Computed values

Calculations on a Ga3AlBAs5(010) slab (Cm, no. 8) (slab thickness = 3.9 Å) with PBEsol+D3(BJ) yield an ionization potential of 5.27 eV.

Calculations on a sheet of SbSe2 (C2/m, no. 12) (thickness of 2 layers) with r²SCAN+D3(BJ) yield an ionization potential of 5.24 eV.